Simulation summary

PBEsol+U gives IrZnBa₃O₆ [C2/c, #15] a strongest infrared line of 523 cm-1, a strongest infrared line's intensity of 1604 km/mol, a total infrared intensity of 7443 km/mol and a highest polar longitudinal frequency of 613 cm-1.
r2SCAN+rVV10 and r2SCAN predicts that BiF5 [C2/c] has a strongest infrared line of 407 cm-1, a strongest infrared line's intensity of 324 km/mol, a total infrared intensity of 964 km/mol and a highest polar longitudinal frequency of 630 cm-1.
r2SCAN predicts that monoclinic AlGaO₃ has a strongest infrared line of 601 cm-1, a strongest infrared line's intensity of 826 km/mol, a total infrared intensity of 3559 km/mol and a highest polar longitudinal frequency of 851 cm-1.
r2SCAN predicts that Ba3InRhO6 [R-3c] has a strongest infrared line of 428 cm-1, a strongest infrared line's intensity of 1657 km/mol, a total infrared intensity of 6578 km/mol and a highest polar longitudinal frequency of 564 cm-1.
r2SCAN predicts that MgP2 [Pna21] has a strongest infrared line of 285 cm-1, a strongest infrared line's intensity of 169 km/mol, a total infrared intensity of 634 km/mol and a highest polar longitudinal frequency of 466 cm-1.
r2SCAN gives calcium ferrite-type strontium indate a strongest infrared line of 316 cm-1, a strongest infrared line's intensity of 1311 km/mol, a total infrared intensity of 4552 km/mol and a highest polar longitudinal frequency of 607 cm-1.
r2SCAN gives Cs₃GeF₇ [P4/mbm, #127] a strongest infrared line of 582 cm-1, a strongest infrared line's intensity of 593 km/mol, a total infrared intensity of 1972 km/mol and a highest polar longitudinal frequency of 620 cm-1.
r2SCAN+rVV10 and r2SCAN predicts that CaSnH₁₂P₆O₁₂ [R-3, #148] has a strongest infrared line of 1180 cm-1, a strongest infrared line's intensity of 3102 km/mol, a total infrared intensity of 12062 km/mol and a highest polar longitudinal frequency of 2492 cm-1.
r2SCAN predicts that silver indium tungstate [P2/c, #13] has a strongest infrared line of 582 cm-1, a strongest infrared line's intensity of 1718 km/mol, a total infrared intensity of 11106 km/mol and a highest polar longitudinal frequency of 947 cm-1.
r2SCAN+rVV10 and r2SCAN predicts that ZnDyCsTe₃ [Cmcm, #63] has a strongest infrared line of 105 cm-1, a strongest infrared line's intensity of 239 km/mol, a total infrared intensity of 796 km/mol and a highest polar longitudinal frequency of 197 cm-1.
r2SCAN predicts that Sr2NF [R-3m] has a strongest infrared line of 282 cm-1, a strongest infrared line's intensity of 1502 km/mol, a total infrared intensity of 2651 km/mol and a highest polar longitudinal frequency of 481 cm-1.
r2SCAN+rVV10 and HSE06 gives C₂₂H₁₂MnO₈ [P-1, #2] a strongest infrared line of 2915 cm-1, a strongest infrared line's intensity of 8491 km/mol, a total infrared intensity of 22342 km/mol and a highest polar longitudinal frequency of 3205 cm-1.
r2SCAN+rVV10 and r2SCAN predicts that In₂Ca₅Sb₆ [Pbam, #55] has a strongest infrared line of 164 cm-1, a strongest infrared line's intensity of 984 km/mol, a total infrared intensity of 3402 km/mol and a highest polar longitudinal frequency of 223 cm-1.
r2SCAN predicts that zinc disulfate [P-1, #2] has a strongest infrared line of 1249 cm-1, a strongest infrared line's intensity of 1416 km/mol, a total infrared intensity of 5863 km/mol and a highest polar longitudinal frequency of 1361 cm-1.
r2SCAN+rVV10 and r2SCAN predicts that AlSr₃As₃ [Cmce, #64] has a strongest infrared line of 320 cm-1, a strongest infrared line's intensity of 374 km/mol, a total infrared intensity of 2151 km/mol and a highest polar longitudinal frequency of 358 cm-1.
r2SCAN gives CdMgS₂ [Cm, #8] a strongest infrared line of 331 cm-1, a strongest infrared line's intensity of 207 km/mol, a total infrared intensity of 1309 km/mol and a highest polar longitudinal frequency of 394 cm-1.
r2SCAN+rVV10 and HSE06 gives Rb3NiO2 [P42/mnm] a strongest infrared line of 674 cm-1, a strongest infrared line's intensity of 982 km/mol, a total infrared intensity of 1601 km/mol and a highest polar longitudinal frequency of 715 cm-1.
r2SCAN+rVV10 and r2SCAN predicts that CsSnSe3 [P-1] has a strongest infrared line of 161 cm-1, a strongest infrared line's intensity of 187 km/mol, a total infrared intensity of 723 km/mol and a highest polar longitudinal frequency of 258 cm-1.
r2SCAN gives alpha-bismuth tetratitanate a strongest infrared line of 441 cm-1, a strongest infrared line's intensity of 3809 km/mol, a total infrared intensity of 33789 km/mol and a highest polar longitudinal frequency of 957 cm-1.
r2SCAN predicts that Cs₃IO₅ [Cmcm, #63] has a strongest infrared line of 664 cm-1, a strongest infrared line's intensity of 690 km/mol, a total infrared intensity of 3066 km/mol and a highest polar longitudinal frequency of 764 cm-1.
r2SCAN+rVV10 and r2SCAN gives K2SnBr6 [P4/mnc] a strongest infrared line of 217 cm-1, a strongest infrared line's intensity of 213 km/mol, a total infrared intensity of 810 km/mol and a highest polar longitudinal frequency of 236 cm-1.
r2SCAN gives Al₂InBiS₆ [C2/c, #15] a strongest infrared line of 384 cm-1, a strongest infrared line's intensity of 1741 km/mol, a total infrared intensity of 6144 km/mol and a highest polar longitudinal frequency of 497 cm-1.
r2SCAN gives Ga₄BaSb₂O₁₂ [I4/m, #87] a strongest infrared line of 415 cm-1, a strongest infrared line's intensity of 1932 km/mol, a total infrared intensity of 12842 km/mol and a highest polar longitudinal frequency of 786 cm-1.
r2SCAN+U+rVV10 and PBEsol+U predicts that alpha-CoI2 [P-3m1] has a strongest infrared line of 143 cm-1, a strongest infrared line's intensity of 238 km/mol, a total infrared intensity of 273 km/mol and a highest polar longitudinal frequency of 176 cm-1.